Simulation summary

We ran harmonic transition-state theory on RPBE//rev-vdW-DF2 on the reaction CH3CH2OH* → CH3CH2O* + H* on Ir(111) precovered with 1.9 (Cp) per nm² (1.61 nm² cell) (remark: the layer has a lower arrangement that the search missed; the reactant is unbound in this method, so this means little) and found that its log10 of the forward rate constant in s⁻¹ at 200 °C is 6.6, its log10 of the forward rate constant in s⁻¹ at 300 °C is 7.5 and its log10 of the forward rate constant in s⁻¹ at 400 °C is 8.3.